Computed values

K2Zn(NH2)4 (P-1) / r2SCAN shifted to the HSE06 gap / photon energy at which the direct absorption coefficient reaches 1 μm⁻¹ 3.57 eV / calculated energy difference ΔE (absorption onset minus band gap) 0.04 eV / photon energy at which the direct absorption coefficient reaches 10 μm⁻¹ 6.08 eV / α_direct at λ = 589 nm 0.00 per μm / theoretical maximum power conversion efficiency of a 0.5 μm thick solar cell from direct absorption 0.9 %
hexagonal NH₄MgBr₃ (P6₃) / r2SCAN+rVV10 shifted to the HSE06 gap / photon energy at which the direct absorption coefficient reaches 1 μm⁻¹ 5.57 eV / calculated energy difference ΔE (absorption onset minus band gap) 0.13 eV / photon energy at which the direct absorption coefficient reaches 10 μm⁻¹ 6.33 eV / α_direct at λ = 589 nm 0.00 per μm / theoretical maximum power conversion efficiency of a 0.5 μm thick solar cell from direct absorption 0.0 %
tetragonal Cs₂HfBrCl₅ (I4mm) / r2SCAN+rVV10 shifted to the HSE06 gap / photon energy at which the direct absorption coefficient reaches 1 μm⁻¹ 4.99 eV / calculated energy difference ΔE (absorption onset minus band gap) 0.01 eV / photon energy at which the direct absorption coefficient reaches 10 μm⁻¹ 5.33 eV / α_direct at λ = 589 nm 0.00 per μm / theoretical maximum power conversion efficiency of a 0.5 μm thick solar cell from direct absorption 0.0 %
orthorhombic LiCmTi₂O₆ (Pmc2₁) / r2SCAN shifted to the HSE06 gap / photon energy at which the direct absorption coefficient reaches 1 μm⁻¹ 4.36 eV / calculated energy difference ΔE (absorption onset minus band gap) 0.17 eV / photon energy at which the direct absorption coefficient reaches 10 μm⁻¹ 4.53 eV / α_direct at λ = 589 nm 0.00 per μm / theoretical maximum power conversion efficiency of a 0.5 μm thick solar cell from direct absorption 0.0 %
trigonal NdTbO₂(CN₂) (P3m1) / r2SCAN shifted to the HSE06 gap (remark: 4f levels left out) / photon energy at which the direct absorption coefficient reaches 1 μm⁻¹ 5.58 eV / calculated energy difference ΔE (absorption onset minus band gap) 0.52 eV / photon energy at which the direct absorption coefficient reaches 10 μm⁻¹ 5.86 eV / α_direct at λ = 589 nm 0.00 per μm / theoretical maximum power conversion efficiency of a 0.5 μm thick solar cell from direct absorption 0.0 %
triclinic C₆H₈Br₂O₂S (P-1) / r2SCAN+rVV10 shifted to the HSE06 gap / photon energy at which the direct absorption coefficient reaches 1 μm⁻¹ 4.33 eV / calculated energy difference ΔE (absorption onset minus band gap) 0.00 eV / photon energy at which the direct absorption coefficient reaches 10 μm⁻¹ 4.35 eV / α_direct at λ = 589 nm 0.00 per μm / theoretical maximum power conversion efficiency of a 0.5 μm thick solar cell from direct absorption 0.0 %
monoclinic TlInCr₂O₈ (C2/m) / r2SCAN shifted to the HSE06 gap / photon energy at which the direct absorption coefficient reaches 1 μm⁻¹ 3.54 eV / calculated energy difference ΔE (absorption onset minus band gap) 0.12 eV / photon energy at which the direct absorption coefficient reaches 10 μm⁻¹ 3.77 eV / α_direct at λ = 589 nm 0.00 per μm / theoretical maximum power conversion efficiency of a 0.5 μm thick solar cell from direct absorption 1.0 %
triclinic C₈H₁₁ClCuN₂O₃S (P-1) / r2SCAN+rVV10 shifted to the HSE06 gap / photon energy at which the direct absorption coefficient reaches 1 μm⁻¹ 4.23 eV / calculated energy difference ΔE (absorption onset minus band gap) 0.52 eV / photon energy at which the direct absorption coefficient reaches 10 μm⁻¹ 4.95 eV / α_direct at λ = 589 nm 0.00 per μm / theoretical maximum power conversion efficiency of a 0.5 μm thick solar cell from direct absorption 0.0 %